{"formula": "interstitial H near the interface of SiO2 on GaN(1-100)", "case": "3.3 Å into the amorphous SiO2 from interface 1, bonded to 1 O at charge +1, bonded to 1 Si at charge -1, Fermi level at the VBM of GaN, against H2 molecules", "xc": "HISS", "remark": "one site in one model; its depth differs with its charge; not checked against measurements", "formation energy (q = +1) [eV]": -2.87}
{"formula": "cyclo[CH₂CH₂CH₂CH₂CH₂CH](ads) on Rh(100)", "xc": "optB88-vdW//rev-vdW-DF2", "remark": "the same calculation in rev-vdW-DF2 missed its lab check", "ΔE_f [CH₄(g)/H₂(g) reference] [eV]": 3.51}